Calculated properties

formula & space group & functional & result \\
\hline
KAgO2 & Cmcm & r²SCAN & theoretical density 3.98 g/cm3; E_hull (compound itself excluded from the hull) 8 meV atom⁻¹; E_coh 3.13 eV/atom \\
Ca₂K₃H₇ & No. 139 & DD-r2SCANH & calculated Eg 6.2 eV \\
NbSe2Cl2 & P-1 & HSE06 & calculated direct band gap 1.93 eV \\
Pb₅TlMg₁₃ & No. 47 & r²SCAN & E_form -0.1 eV/atom \\
Zr₄P₃ & No. 166 & r2SCAN+rVV10 & average volume per atom 20 Å³ per atom \\
ZnHgSiS₄ & No. 82 & HSE06 & calculated direct band gap 3.19 eV \\
ScLiSi₂O₆ & No. 60 & r²SCAN & calculated direct band gap 5.76 eV \\
AgSbP2Se6 & P-31c & r²SCAN & theoretical density 4.72 g/cm3; E_hull (compound itself excluded from the hull) -12 meV atom⁻¹; E_coh 2.93 eV/atom \\